Computed values

[r2SCAN meta-GGA] BaSr3Zn2 (C2/m): unit-cell edge length a = 19.59 Å, cell parameter along the b axis = 4.507 Å, cell parameter along the c axis = 13.84 Å, volumetric mass density = 3.448 g/cm3, mean nearest-neighbor separation = 3.094 Å, conventional unit-cell parameter β = 123.1 °